First-principles data

compound; case; functional; remark; core-level C 1s binding-energy shift (relative to C bonded to 3 H and C in gaseous Hf(NEt2)4) [eV]; initial-state part of the C 1s shift (relative to C bonded to 3 H and C in gaseous Hf(NEt2)4) [eV]; final-state (screening) part of the C 1s shift (relative to C bonded to 3 H and C in gaseous Hf(NEt2)4) [eV]
(101) face of alpha-cristobalite SiO2 carrying 4.9 hydroxyls per square nanometre as single silanols; "C atom (in C8H20HfN2; bonded to 3 H and C; one of 4 alike) of the adsorbed product of the step O-Hf(NEt2)3* + H → O-Hf(NEt2)2* + HNEt2 (earlier: Hf(NEt2)4 binds at O-H and loses NEt2 as HNEt2), surface coverage 0.61 nm⁻²"; r2SCAN ΔSCF on r2SCAN+rVV10 geometries; "not checked against measurements; the product may have lower forms"; -0.06; 0.30; -0.36